Computed values

lutetium pyrosilicate (Lu₂Si₂O₇) [Fd3̄m], -1% uniaxial strain parallel to [110] by GGA-PBEsol → E(ε) − E(0) 1.235 meV per atom, uniaxial normal stress (compression negative) -3.661 GPa
In₇PAs₆ [R3], -1.5% (112̄0) biaxial strain by PET-OMat-S (machine-learned potential) → E(ε) − E(0) 4.004 meV per atom, half-trace of the in-plane stress tensor (compression negative) -1.492 GPa
NaAgClBr [R3m], -1.5% (0001) biaxial strain by GGA-PBEsol → E(ε) − E(0) 1.532 meV per atom, half-trace of the in-plane stress tensor (compression negative) -0.656 GPa
Zr₂TaMoC₄ [C2/m], +3% (100) biaxial strain by PET-OMat-S (machine-learned potential) → E(ε) − E(0) 32.59 meV per atom, half-trace of the in-plane stress tensor (compression negative) 14.29 GPa
soda ash (Na₂CO₃) [P6₃/mmc], +4.5% (0001) biaxial strain by GGA-PBE → E(ε) − E(0) 16.72 meV per atom, half-trace of the in-plane stress tensor (compression negative) 4.547 GPa
Ga₂Al₂Sb₃P [P3m1], +3% (0001) biaxial strain by TPSS (remark: doubtful: it includes the strain energy of another functional's geometry) → E(ε) − E(0) 9.217 meV per atom
Ca₂Mg₄AsBi₃ [Cm], +2.4% strain along [001], no Poisson relaxation by MACE-MPA-0 (machine-learned potential) → E(ε) − E(0) 3.289 meV per atom, uniaxial normal stress (compression negative) 1.502 GPa
PdAu [R3̄m], +1.2% (101̄0) biaxial strain by EAM (force field) → E(ε) − E(0) 2.389 meV per atom, half-trace of the in-plane stress tensor (compression negative) 1.982 GPa